{"compound": "Ca2Mg3Cu2", "space_group": "C2/m", "method": "DFT (r2SCAN)", "ΔEf [eV atom⁻¹]": -0.11}
{"compound": "BaScIn2O6", "space_group": "R-3, No. 148", "method": "DFT (r2SCAN)", "ΔEf [eV atom⁻¹]": -2.26}
{"compound": "Ta4CrC4", "space_group": "I4/m, No. 87", "method": "DFT (PBEsol)", "ΔEf [eV atom⁻¹]": -0.56}
{"compound": "CdGeBi2", "space_group": "I-42d, No. 122", "method": "DFT (LDA)", "remark": "doubtful: it includes the strain energy of another functional's geometry", "ΔEf [eV atom⁻¹]": 0.24}
{"compound": "ordered Ta0.5Nb0.5W3", "space_group": "P4/mmm, No. 123", "method": "DFT (PBEsol)", "ΔEf [eV atom⁻¹]": -0.08}
{"compound": "ordered Cd0.25Zn0.75O", "space_group": "R-3m, No. 166", "method": "SevenNet-0+D3(BJ) (machine-learned potential)", "ΔEf [eV atom⁻¹]": -1.30}
{"compound": "FeCu2Co2Pt4", "space_group": "Cm, No. 8", "method": "BEEF-vdW", "remark": "doubtful: it includes the strain energy of another functional's geometry", "ΔEf [eV atom⁻¹]": -0.08}
{"compound": "phosphorus pentachloride", "space_group": "P21/c, No. 14", "method": "PET-OMat-S (machine-learned potential)", "remark": "doubtful: it includes the strain energy of another functional's geometry", "ΔEf [eV atom⁻¹]": -0.79, "lab value": "PCl5 (P4/n): formation enthalpy = -443.5 kJ/mol, or -0.7661 eV/atom (298 K)"}
{"compound": "Ti3SbO2", "space_group": "P-3m1, No. 164", "method": "DFT (PBEsol)", "ΔEf [eV atom⁻¹]": -1.71}
{"compound": "ZnOsPd6", "space_group": "P4/mmm, No. 123", "method": "hybrid DFT (HSE06)", "remark": "doubtful: it includes the strain energy of another functional's geometry", "ΔEf [eV atom⁻¹]": -0.09}
{"compound": "PbSn2S3", "space_group": "P-3m1, No. 164", "method": "DFT (r2SCAN)", "ΔEf [eV atom⁻¹]": -0.49}
{"compound": "RbBaCl3", "space_group": "R-3, No. 148", "method": "PBEsol+D3", "remark": "doubtful: it includes the strain energy of another functional's geometry", "ΔEf [eV atom⁻¹]": -2.56}
{"compound": "Ni3AgCu2Au2", "space_group": "R3m", "method": "hybrid DFT (HSE06)", "remark": "doubtful: it includes the strain energy of another functional's geometry", "ΔEf [eV atom⁻¹]": 0.18}
{"compound": "AgZnTe2", "space_group": "I-42d, No. 122", "method": "PET-OMat-S (machine-learned potential)", "ΔEf [eV atom⁻¹]": -0.20}
{"compound": "MnPt3Ni12", "space_group": "P4/mmm", "method": "PET-OMat-S (machine-learned potential)", "ΔEf [eV atom⁻¹]": -0.08}
{"compound": "Mn6Cu2In", "space_group": "Immm, No. 71", "method": "r²SCAN+rVV10", "remark": "not the ground state; doubtful: it includes the strain energy of another functional's geometry", "ΔEf [eV atom⁻¹]": 0.49}
{"compound": "HfMnAuRh", "space_group": "F-43m, No. 216", "method": "DFT (PBEsol)", "ΔEf [eV atom⁻¹]": -0.35}
{"compound": "WTaSe4", "space_group": "Cmm2, No. 35", "method": "r²SCAN+rVV10", "ΔEf [eV atom⁻¹]": -0.75}
{"compound": "Ti2WP2", "space_group": "P4/mbm, No. 127", "method": "WC", "remark": "doubtful: it includes the strain energy of another functional's geometry", "ΔEf [eV atom⁻¹]": -0.95}
{"compound": "CdGa2", "space_group": "I4/mmm, No. 139", "method": "DFT (LDA)", "remark": "doubtful: it includes the strain energy of another functional's geometry", "ΔEf [eV atom⁻¹]": 0.07}
{"compound": "C5H8NO3PS", "space_group": "P21/c, No. 14", "method": "rVV10", "ΔEf [eV atom⁻¹]": -0.59}
{"compound": "Ti5Fe4Au", "space_group": "P4/mmm", "method": "optB86b-vdW", "remark": "doubtful: it includes the strain energy of another functional's geometry", "ΔEf [eV atom⁻¹]": -0.46}
{"compound": "Cd5ZnS5Se", "space_group": "Cm, No. 8", "method": "DFT (LDA)", "remark": "doubtful: it includes the strain energy of another functional's geometry", "ΔEf [eV atom⁻¹]": -0.67}
{"compound": "ScMnGe", "space_group": "I4/mmm, No. 139", "method": "DFT (r2SCAN)", "ΔEf [eV atom⁻¹]": -0.65}
{"compound": "ordered Al0.8Ga0.2N", "space_group": "I-4, No. 82", "method": "PET-MAD-S 1.6 (machine-learned potential)", "ΔEf [eV atom⁻¹]": -1.44}
{"compound": "Ti2MnIr2NiAl2", "space_group": "P-4m2, No. 115", "method": "DFT (PBEsol)", "ΔEf [eV atom⁻¹]": -0.80}
{"compound": "Y3PtCd2", "space_group": "P-3m1", "method": "AM05", "remark": "doubtful: it includes the strain energy of another functional's geometry", "ΔEf [eV atom⁻¹]": -0.59}
{"compound": "Zr3S2Te2Se2", "space_group": "P1, No. 1", "system": "P1-type order, 40% pairs of dissimilar atoms", "method": "r²SCAN+D3(BJ)", "ΔEf [eV atom⁻¹]": -1.49}
{"compound": "ordered CdS0.25Te0.75", "space_group": "R3m, No. 160", "method": "DFT (LDA)", "ΔEf [eV atom⁻¹]": -0.35}
{"compound": "Rb2IrCl2Br4", "space_group": "I4/mmm, No. 139", "method": "MS-PBEl", "remark": "doubtful: it includes the strain energy of another functional's geometry", "ΔEf [eV atom⁻¹]": -1.01}
{"compound": "Bi3Se3O2", "space_group": "I4/mmm, No. 139", "method": "MACE-MPA-0+D3(BJ) (machine-learned potential)", "ΔEf [eV atom⁻¹]": -0.86}
{"compound": "Sc5Pt4Si", "space_group": "P4/mmm, No. 123", "method": "DFT (r2SCAN)", "ΔEf [eV atom⁻¹]": -1.15}